1. simple cubic Bi: PBEsol+D3(BJ) calculated band gap 0.0 eV; vs observed: Bi (phase not stated): band gap = 0.8 eV (monolayer, planar honeycomb bonded to SiC(0001), topologically nontrivial gap)
2. zinc-blende CdSe (F-43m): GW (G₀W₀@LDA) calculated band gap 1.0 eV; vs observed: band gap = 1.7 eV (zincblende, 300 K)